TaMoS3Te (P3m1, no. 156) was studied in LDA, where its density of states within about 0.2 eV of the Fermi level equals 0.629 states/eV per atom.
A15 Cr3Pt (Pm-3n) (started as P42/mmc) was studied in rVV10, where its density of states within about 0.2 eV of the Fermi level equals 1.603 states/eV per atom and its energy relative to the P63/mmc structure equals 8.11 meV/atom.
lithium niobate-type FeTiO3 (on the lattice of MnTiO3) was studied in vdW-DF-C09, where its density of states within about 0.2 eV of the Fermi level equals 0.756 states/eV per atom and its largest spin moment on one atom equals 3.355 μB. In the lab, unstrained FeTiO3 (ilmenite, R-3) shows an ordered moment of 4 μB (for Fe).
Within LDA, ReSSe (P63mc) (at 3 GPa) is found to have a density of states within about 0.2 eV of the Fermi level of 0.687 states/eV per atom.
Cu3CoN (R3m, no. 160) was studied in PBE, where its density of states within about 0.2 eV of the Fermi level equals 0.712 states/eV per atom, its spin polarisation near the Fermi level equals -18.69 % and its largest spin moment on one atom equals 0.484 μB.
Pd3Co3Sn2 (R-3m, no. 166) was studied in PBE, where its density of states within about 0.2 eV of the Fermi level equals 0.993 states/eV per atom, its spin polarisation near the Fermi level equals -58.55 % and its largest spin moment on one atom equals 1.705 μB.
Al2GaNSb2 (P3m1, no. 156) was studied in r²SCAN, where its density of states within about 0.2 eV of the Fermi level equals 0.190 states/eV per atom.
L12 Ni3Pt (Pm-3m, no. 221) was studied in vdW-DF-C09, where its density of states within about 0.2 eV of the Fermi level equals 1.637 states/eV per atom, its spin polarisation near the Fermi level equals -64.87 %, its shear modulus (Hill average) equals 105.4 GPa, its Young's modulus (Hill average) equals 275.8 GPa, its elastic constant C11 equals 319.6 GPa and its elastic constant C12 equals 200.0 GPa.